CH3NCH2 adspecies on the Al termination of Ni2Al3(10-11) was studied in rev-vdW-DF2, where its smallest bond length between C of the adsorbate and Al of the surface equals 2.08 angstrom, its smallest bond length between N of the adsorbate and Al of the surface equals 1.98 angstrom, its largest C-H bond length inside the adsorbate equals 1.11 angstrom and its largest C-N bond length inside the adsorbate equals 1.50 angstrom.